Relaxed structures from a DFT study of an In vacancy near the interface of Al2O3 on In0.5Ga0.5As(110)

They can include metastable forms and reference structures, such as a clean host or a free molecule. Learned potentials proposed many of the starting structures, and made any amorphous part.

A periodic cell (Al120As108Ga60H8In47O180, net moment 1 μB), relaxed in HSE06:
523
Lattice="11.849 12.4576 0 -11.849 12.4576 0 0.4713 -0.3127 30.4117" pbc="T T T"
As -4.492 8.247 0.164
As 7.375 8.277 0.174
As 1.625 16.539 0.159
As 1.615 20.666 0.205
As 1.538 8.166 0.28
As 1.6 12.356 0.337
As -10.273 12.405 0.394
As -4.016 16.602 0.44
As 7.791 16.626 0.439
Ga 3.076 18.607 0.498
Ga -2.911 10.008 0.723
Ga 8.95 10.061 0.721
Ga -2.76 14.363 0.65
Ga 9.126 14.467 0.739
Ga -2.934 18.928 0.669
Ga -2.941 6.48 0.777
As -4.08 12.269 0.825
Ga 2.73 6.064 0.866
Ga 2.677 10.222 0.925
Ga -9.143 10.272 0.878
As 7.822 12.333 0.871
Ga 2.718 14.487 0.886
Ga -9.324 14.343 1.495
As 1.205 3.955 2.089
H -3.238 12.285 2.088
H 8.632 12.332 2.153
In 0.217 16.553 2.374
As -1.372 5.899 2.535
In 0.101 8.051 2.51
In -5.79 8.166 2.453
In 6.081 8.219 2.456
In 0.145 12.295 2.521
In -5.709 16.575 2.498
In 6.101 16.575 2.496
In 0.278 20.659 2.457
As -1.192 2.243 2.641
As 4.483 6.137 2.581
As -7.451 10.197 2.642
As 4.407 10.225 2.646
As -1.356 14.449 2.646
As 4.444 14.523 2.619
As -1.404 18.636 2.57
As 4.43 18.581 2.58
In 0.039 24.843 2.552
As -1.423 10.187 2.66
In -5.939 12.27 2.723
In 5.857 12.364 2.677
As -7.265 14.463 2.74
As -1.416 22.664 2.665
As 1.814 4.018 4.475
Ga -2.822 6.163 4.515
As -4.254 8.199 4.59
As 1.718 8.154 4.599
As 7.615 8.188 4.597
As 1.711 12.337 4.64
As -10.126 12.356 4.625
Ga 9.028 14.463 4.571
As -4.183 16.513 4.627
As 1.686 16.522 4.585
As 7.643 16.526 4.612
Ga -2.815 18.599 4.64
As 1.732 20.628 4.635
Ga 3.16 6.129 4.66
Ga -2.863 10.241 4.676
Ga 3.051 10.241 4.725
Ga -8.791 10.26 4.727
Ga 8.966 10.273 4.666
As -4.224 12.332 4.706
As 7.6 12.372 4.655
Ga -2.845 14.418 4.662
Ga 3.054 14.448 4.692
Ga 3.121 18.559 4.658
Ga -8.676 14.4 4.782
In 0.047 4.034 6.528
As -1.517 6.12 6.648
As -1.505 1.939 6.684
As 4.465 6.092 6.738
In -5.815 8.17 6.691
In 0.114 8.159 6.666
In 6.043 8.181 6.701
As -1.475 10.247 6.718
In 0.107 12.33 6.709
As -1.486 14.408 6.737
In -5.773 16.491 6.722
In 0.104 16.49 6.675
In 6.05 16.483 6.689
As -1.486 18.568 6.725
As 4.446 18.55 6.732
In 0.096 20.648 6.673
As -1.49 22.735 6.708
In 0.122 24.807 6.698
As -7.398 10.258 6.765
As 4.455 10.262 6.754
In -5.789 12.319 6.804
In 6.037 12.357 6.761
As -7.363 14.41 6.84
As 4.427 14.423 6.755
As 1.646 4.021 8.668
Ga -2.842 6.087 8.759
Ga 3.038 6.085 8.761
As -4.211 8.166 8.768
As 1.689 8.172 8.754
As 7.637 8.177 8.782
Ga -8.793 10.249 8.81
Ga -2.842 10.241 8.782
Ga 3.06 10.246 8.804
Ga 8.994 10.264 8.775
As -10.167 12.325 8.802
As 1.685 12.323 8.8
As 7.626 12.339 8.833
Ga -8.823 14.414 8.84
Ga -2.84 14.397 8.827
Ga 3.037 14.41 8.817
Ga 9.004 14.407 8.787
As -4.205 16.473 8.817
As 1.664 16.481 8.786
As 7.631 16.472 8.781
Ga -2.847 18.557 8.807
Ga 3.043 18.552 8.766
As 1.68 20.636 8.757
As -4.204 12.323 8.868
In 0.102 4.003 10.82
As 4.438 6.074 10.796
In -5.815 8.154 10.843
In 0.099 8.171 10.834
In 6.024 8.152 10.85
As 4.452 10.24 10.85
In 6.016 16.453 10.846
As 4.442 18.541 10.798
In 0.094 20.637 10.839
As -1.518 22.709 10.848
As -1.505 1.935 10.881
As -1.494 6.083 10.852
As -7.398 10.237 10.855
As -1.507 10.246 10.852
In -5.848 12.341 10.917
In 0.106 12.315 10.892
In 6.006 12.343 10.902
In 11.949 12.318 10.891
As -7.453 14.401 10.908
As -1.503 14.388 10.923
As 4.402 14.399 10.891
In -5.833 16.449 10.875
In 0.097 16.46 10.896
As -1.494 18.545 10.889
Ga 3.091 18.543 12.849
As 1.725 4.008 12.906
Ga -2.92 6.048 12.896
Ga 3.09 6.077 12.851
As -4.266 8.139 12.949
As 1.732 8.161 12.876
Ga -8.714 10.229 12.945
Ga 3.138 10.226 12.941
Ga -2.973 10.274 12.852
Ga 8.869 10.271 12.851
Ga -2.925 18.507 12.927
As 1.727 20.624 12.88
As 7.571 8.135 12.959
As -10.116 12.282 12.957
As -4.332 12.342 13.043
As 1.74 12.281 12.954
As 7.52 12.343 13.027
Ga -8.77 14.378 13.017
Ga -2.901 14.372 12.998
Ga 3.084 14.377 13.005
Ga 8.948 14.376 12.953
As -4.296 16.446 12.994
As 7.555 16.448 12.962
As 1.735 16.468 12.951
In -0.037 8.162 14.795
As -1.593 10.221 14.84
In -0.039 20.613 14.802
As -1.601 22.67 14.842
As -1.395 1.945 14.938
As -1.517 6.028 14.928
In 0.025 12.25 14.922
In 11.862 12.242 14.923
In 0.159 4.017 15.002
As 4.341 6.074 14.974
As -7.347 10.25 15.039
As 4.501 10.248 15.035
As -1.392 14.401 14.99
In 0.165 16.472 15.04
As -1.517 18.48 14.954
As 4.352 18.546 14.961
In -5.845 8.118 15.057
In 5.993 8.109 15.07
As -7.416 14.381 15.148
As 4.437 14.373 15.135
In -5.869 16.469 15.12
In 5.964 16.469 15.072
In 6.18 12.351 15.344
In -5.672 12.355 15.358
Ga 2.537 6.331 16.665
Ga 2.555 18.779 16.656
Ga -9.083 9.925 16.758
Ga 2.767 9.935 16.757
Ga -2.897 10.242 16.927
Ga 8.949 10.229 16.933
As 7.862 16.286 16.93
Ga -2.872 6.013 16.996
As -10.173 12.206 16.963
As 1.684 12.218 16.965
Ga -9.039 14.394 17.021
Ga 2.819 14.409 17.016
As -3.96 16.261 16.976
Ga -2.864 18.455 17.029
As 1.068 8.203 17.068
As 1.077 20.646 17.069
As 7.574 8.049 17.192
As -4.271 8.062 17.183
Ga 9.485 14.254 17.205
As 1.445 4.138 17.303
Ga -2.287 14.216 17.3
As 1.471 16.604 17.32
As -4.035 12.399 17.441
As 7.812 12.398 17.432
H -8.355 9.486 18.211
H 3.498 9.492 18.202
H 7.094 16.331 18.231
O 3.537 6.66 18.258
O -1.485 10.003 18.297
H -4.743 16.337 18.269
O 3.553 19.117 18.25
O -1.489 22.43 18.299
O -1.165 2.763 18.417
O -1.103 15.28 18.463
O -1.917 5.529 18.811
O -1.899 18.005 18.85
O -8.448 13.928 18.906
O 3.407 13.937 18.905
Al -0.604 4.361 18.995
O -1.357 12.946 19.023
O 10.476 12.893 19.058
O -6.873 16.577 19.122
O 4.984 16.576 19.121
Al -0.546 16.885 19.085
Al 11.023 11.321 19.215
Al -0.831 11.357 19.212
Al -9.735 12.597 19.31
Al 2.12 12.618 19.312
Al 3.813 5.377 19.402
Al 3.857 8.008 19.375
Al 3.823 17.834 19.396
Al 3.864 20.461 19.371
Al -4.778 8.487 19.634
Al 7.061 8.488 19.638
O -6.583 9.103 19.593
O 5.258 9.107 19.597
Al -2.082 9.137 19.742
O -3.764 9.91 19.703
O 8.079 9.91 19.696
O 0.817 11.209 19.775
Al -2.091 21.58 19.751
O 0.824 23.635 19.771
Al -0.71 1.796 19.931
O -3.054 7.693 19.854
O -3.071 20.147 19.88
Al -0.69 14.291 19.957
Al -7.836 15.2 19.976
Al 4.019 15.205 19.976
O -5.55 11.618 20.096
O 6.299 11.618 20.091
O 2.797 4.154 20.218
Al -2.844 6.058 20.229
O -8.597 11.274 20.217
O 3.252 11.292 20.217
O 2.803 16.619 20.22
O 1.1 1.375 20.251
O 2.301 8.407 20.312
O 1.111 13.852 20.266
Al -2.852 18.513 20.256
O 2.295 20.833 20.309
O 4.552 6.649 20.412
Al -6.936 10.642 20.393
Al 4.911 10.649 20.394
O -5.92 14.81 20.431
O 5.941 14.813 20.427
Al -5.619 16.531 20.382
Al 6.239 16.533 20.38
O 0.703 18.183 20.413
O 4.563 19.104 20.408
O -4.494 5.426 20.505
O 0.745 5.772 20.452
Al 1.93 10.132 20.541
O -4.504 17.883 20.52
Al 1.935 22.563 20.544
O -0.918 3.618 20.676
O -0.551 8.575 20.695
O -0.915 16.081 20.736
O -0.554 21.01 20.694
O 10.098 10.747 20.781
O -1.751 10.781 20.771
Al -3.733 11.246 20.771
Al 8.123 11.241 20.77
Al -5.524 13.187 20.781
Al 6.335 13.188 20.773
Al 0.824 7.448 20.91
Al 0.808 19.874 20.884
O -3.793 13.036 21.121
O 8.064 13.03 21.118
O -5.097 7.989 21.411
O 6.737 7.992 21.414
Al 1.679 4.677 21.481
Al 1.673 17.119 21.482
Al -5.943 6.407 21.557
Al 5.898 6.405 21.558
O -1.176 13.68 21.686
O 10.677 13.688 21.684
O -8.308 14.641 21.657
O 3.551 14.646 21.657
Al 1.85 1.829 21.769
O -2.002 5.969 21.842
Al 1.861 14.288 21.79
O -6.445 17.051 21.872
O 5.415 17.052 21.87
O -2.014 18.419 21.871
Al -0.641 9.987 21.98
Al -0.634 22.426 21.984
O -6.846 10.218 22.148
O -6.616 12.902 22.082
O 5.252 12.91 22.082
Al -1.609 4.239 22.194
O 1.222 9.994 22.158
O 5.005 10.228 22.151
Al -2.826 13.913 22.244
Al 9.028 13.912 22.237
Al -1.625 16.692 22.243
O 1.227 22.44 22.162
O -4.075 10.536 22.408
O 7.774 10.532 22.409
O 1.139 3.247 22.489
O 1.15 15.705 22.51
Al -5.357 9.287 22.568
Al 6.487 9.288 22.57
O -3.096 15.642 22.625
O 8.769 15.646 22.6
O 2.624 5.477 22.737
O 0.589 7.145 22.736
O 2.629 17.942 22.711
O 0.587 19.566 22.707
Al -1.205 7.197 22.981
Al 11.476 12.912 23.047
O -10.428 13.011 22.952
O 1.424 13.003 22.955
Al -7.035 14.465 22.983
Al 4.823 14.472 22.98
Al -1.2 19.643 22.996
O 5.174 6.659 23.138
Al -0.37 12.917 23.056
O 5.173 19.119 23.133
O -1.416 8.924 23.187
O -1.397 21.371 23.203
Al 4.328 5.081 23.327
O -0.784 11.279 23.303
O 11.067 11.273 23.299
Al -7.082 11.648 23.262
Al 4.777 11.657 23.267
Al 4.327 17.541 23.318
O -0.701 4.438 23.681
Al 1.974 9.7 23.726
O -2.894 12.938 23.72
O 8.958 12.937 23.715
O -0.7 16.877 23.72
Al 1.98 22.164 23.734
O 2.899 20.683 23.849
Al 1.971 6.664 23.926
O 2.902 8.223 23.859
O -5.4 14.464 23.884
O 6.467 14.483 23.873
Al 1.975 19.12 23.909
Al -3.882 11.435 23.963
Al 7.976 11.43 23.959
O -7.568 15.915 24.02
O 4.29 15.92 24.023
O -8.639 10.95 24.147
O 3.204 10.95 24.137
O 4.098 13.241 24.148
Al -4.255 15.796 24.125
Al 7.625 15.813 24.1
Al 0.466 3.041 24.25
O -5.683 8.758 24.193
O 6.164 8.761 24.198
O -5.582 11.74 24.2
O 6.279 11.75 24.21
O -7.766 13.246 24.159
O -0.657 1.603 24.346
Al 0.484 15.491 24.291
Al 4.542 7.688 24.402
O -0.656 14.061 24.359
Al 4.54 20.149 24.398
Al -9.506 13.073 24.48
Al 2.36 13.052 24.478
O -1.714 6.748 24.606
Al -1.12 10.077 24.601
O 6.939 17.253 24.65
O -1.713 19.194 24.617
Al -1.111 22.539 24.608
O -4.957 17.228 24.688
O 3.634 6.061 24.915
O 0.707 9.721 24.919
O 2.076 14.73 24.946
O 3.618 18.52 24.898
O 0.712 22.19 24.926
O 2.057 2.293 24.959
O -2.966 10.329 24.963
O 8.889 10.327 24.966
Al -0.61 5.383 25.231
Al -2.324 13.787 25.226
Al 9.528 13.787 25.223
Al -5.832 13.175 25.28
Al 6.057 13.215 25.25
O 8.839 15.422 25.343
Al -0.595 17.83 25.258
O 0.929 6.412 25.411
O -3.021 15.419 25.354
O 0.922 18.893 25.387
Al -8.137 15.279 25.552
Al 3.706 15.285 25.555
O 0.217 3.872 25.811
Al -5.28 8.531 25.91
Al 6.569 8.529 25.914
O 0.262 16.335 25.852
Al -8.521 11.092 25.987
Al 3.319 11.058 25.977
O -9.793 12.324 26.042
O 2.065 12.3 26.038
O -4.121 12.973 25.961
O 7.746 12.986 25.959
O -4.305 7.038 26.076
Al -2.557 7.064 26.148
O -7.015 8.207 26.118
O 4.836 8.194 26.124
O -4.308 19.49 26.083
Al -2.558 19.515 26.152
O -6.909 11.51 26.307
O 4.925 11.454 26.318
O -6.839 14.293 26.338
O 5.019 14.285 26.322
Al -4.999 17.799 26.317
Al 6.864 17.797 26.287
O -1.063 10.335 26.378
O -1.056 22.816 26.386
Al 3.806 5.649 26.645
Al 3.795 18.108 26.631
O 3.009 4.024 26.713
O -1.617 5.687 26.745
O 3.008 16.48 26.722
O 2.526 9.737 26.828
Al 0.662 9.962 26.773
Al -2.852 10.13 26.785
Al 9.002 10.132 26.789
O -1.627 18.138 26.757
O 2.535 22.221 26.827
Al 0.671 22.445 26.779
O 7.157 9.842 26.928
O -4.699 9.852 26.92
O -1.739 13.919 26.87
O 10.128 13.927 26.861
Al 1.324 3.692 27.146
O 5.386 5.494 27.138
O 5.384 17.934 27.066
Al 1.197 19.311 27.135
Al 1.195 6.818 27.169
Al -2.845 15.539 27.156
Al 8.996 15.537 27.152
Al 1.34 16.157 27.245
O -2.386 8.4 27.275
O -2.377 20.857 27.274
O 2.913 6.988 27.448
O 2.914 19.463 27.42
Al 3.75 8.594 27.502
O -4.1 16.792 27.492
O 7.739 16.786 27.477
Al 3.752 21.065 27.5
O 0.322 8.29 27.589
O 0.322 20.77 27.584
Al 5.761 10.743 27.692
Al -6.081 10.77 27.684
Al -3.921 12.828 27.723
Al 7.922 12.824 27.725
Al -10.081 12.835 27.817
Al 1.765 12.809 27.804
O 0.956 14.463 27.809
O 0.972 2.063 27.869
O 0.767 17.761 27.944
O 0.775 5.237 27.971
O -2.76 11.503 27.97
O 0.508 11.489 27.952
O 9.088 11.507 27.974
O 0.526 23.964 27.97
Al -6.893 13.704 28.099
Al 4.96 13.682 28.069
Al -0.757 1.897 28.247
Al -0.749 14.345 28.242
O -1.443 3.542 28.32
Al -0.986 5.24 28.341
O -5.558 12.37 28.296
O 6.288 12.352 28.284
O -8.455 13.028 28.264
O 3.391 13.034 28.265
O -3.776 14.472 28.275
O 8.065 14.469 28.265
O -1.428 15.998 28.314
Al -0.968 17.698 28.343
O -7.092 9.61 28.466
O 4.762 9.574 28.483
Al -1.176 8.269 28.616
Al -1.166 20.74 28.616
Al -1.114 11.502 28.784
Al 10.739 11.523 28.784
Al -4.87 15.792 28.852
Al 6.965 15.787 28.853
O 5.443 15.043 28.993
O -6.399 15.08 28.991
O -1.312 6.632 29.332
O -1.323 19.089 29.343
O -1.261 9.831 29.481
O -1.141 13.193 29.497
O 10.731 13.198 29.491
O -1.258 22.303 29.479
H 4.602 18.306 29.744
H 3.492 4.849 30.025
